hexagonal PdSe (P6₃/mmc), uniaxially strained by +2% along [0001], zero transverse strain; PBE; mean Fermi velocity 4.252 10⁵ m/s; energy relative to the unstrained cell 3.628 meV/atom; uniaxial stress, positive in tension 3.022 GPa
cubic HfMoSi (F-43m), constrained to the HfCoSi lattice; PBE; mean Fermi velocity 2.773 10⁵ m/s; Drude plasma energy (mean over directions) 1.772 eV; resistivity times mean free path, ρλ (mean over directions) 47.35 10⁻¹⁶ Ω m²
orthorhombic NiAl₃ (Cmmm); PBE (remark: doubtful); mean Fermi velocity 6.405 10⁵ m/s
cubic NiPd (Pm-3m), at 1.5 GPa; r2SCAN; mean Fermi velocity 4.476 10⁵ m/s; spin polarisation near the Fermi level -75.06 %; largest spin moment on one atom 0.939 μB
P2TeSe (R-3m); PBE (remark: doubtful); mean Fermi velocity 12.96 10⁵ m/s
MgSnBi2 (R3m); LDA; mean Fermi velocity 4.147 10⁵ m/s
NaGaSeTe (P4mm); PBEsol; mean Fermi velocity 7.237 10⁵ m/s
CoMo (Pm-3m); revTPSS (remark: doubtful); mean Fermi velocity 4.305 10⁵ m/s